Computed values

* rhombohedral Mn$_{3}$PdO$_{8}$ (manganese palladium oxide) in R$\bar{3}$m, rhombohedral: r2SCAN+U+rVV10 shear modulus 51.2 GPa, elastic modulus (E) 126 GPa, Poisson's ratio σ 0.24, crystallographic density D$_{x}$ 5.15 g cm⁻³, incompressibility K 47.5 GPa, universal anisotropic index 10
* cubic Sc-Au-Ga compound Sc$_{2}$AuGa in Fm$\bar{3}$m, cubic: DFT (r2SCAN) number of electrons in occupied 3d states per Sc atom 1.8, DOS-weighted average of E − E$_{F}$ over occupied Sc 3d states -2.29 eV, number of electrons in occupied 5d states per Au atom 9.6, DOS-weighted average of E − E$_{F}$ over occupied Au 5d states -5.27 eV, number of electrons in occupied 4s states per Ga atom 1.3, DOS-weighted average of E − E$_{F}$ over occupied Ga 4s states -6.57 eV
* hexagonal V$_{5}$Si$_{3}$N in P6$_{3}$/mcm, hexagonal: DFT (r2SCAN) average volume per atom 11.8 Å³ per atom
* tetragonal Sr$_{2}$Co$_{2}$O$_{5}$ (strontium cobalt oxide) in P4/mmm, tetragonal: hybrid DFT (HSE06) calculated E$_{g}$^dir 2.53 eV
* trigonal Ga$_{4}$Mn$_{8}$CN$_{3}$ in P$\bar{3}$m1, trigonal: DFT (r2SCAN) number of electrons in occupied 2p states per C atom 3.4, DOS-weighted average of E − E$_{F}$ over occupied C 2p states -4.70 eV, number of electrons in occupied 2p states per N atom 4.3, DOS-weighted average of E − E$_{F}$ over occupied N 2p states -5.78 eV
* hexagonal La-Cu-Sn compound La$_{6}$CuSn$_{2}$ in P$\bar{6}$2m, hexagonal: DFT (r2SCAN) on-site magnetic moment m_Sn -0.04 μB
* Nb2GaB in P63/mmc: DFT (r2SCAN) average Bader volume per Nb atom 14.3 Å3, average Bader volume per Ga atom 20.0 Å3, average Bader volume per B atom 12.0 Å3
* trigonal AgTmP$_{2}$Se$_{6}$ in P$\bar{3}$1c, trigonal: r2SCAN+rVV10 number of electrons in occupied 4d states per Ag atom 9.9, DOS-weighted average of E − E$_{VBM}$ over occupied Ag 4d states -3.02 eV, number of electrons in occupied 5d states per Tm atom 1.8, number of electrons in occupied 3p states per P atom 3.0, number of electrons in occupied 4p states per Se atom 4.5, DOS-weighted average of E − E$_{VBM}$ over occupied Se 4p states -2.56 eV
* monoclinic Sc-Pt-Zn compound Sc$_{6}$PtZn$_{3}$ in P2$_{1}$/m, monoclinic: DFT (r2SCAN) total magnetic moment per atom 0.08 μB per atom
* tetragonal SrCu$_{3}$O$_{4}$ (strontium copper oxide) in P4/mmm, tetragonal: DFT (r2SCAN) bulk modulus K 99 GPa
* ScMgSn2 in I4/mmm: DFT (r2SCAN) avg. Bader charge (Sc) 1.33 e, avg. Bader charge (Mg) 1.33 e, avg. Bader charge (Sn) -1.33 e
* cubic Gd-Be compound GdBe$_{13}$ in Fm$\bar{3}$c, cubic: DFT (r2SCAN) d ln μ/d ln V of the magnetic moment μ 0.05, incompressibility K 112 GPa